We ran LDA on ordered In0.5Ga0.5Te [I4/mcm] (remark: doubtful: it includes the strain energy of another functional's geometry) and found that its energy relative to the I222 structure is -45.88 meV/atom.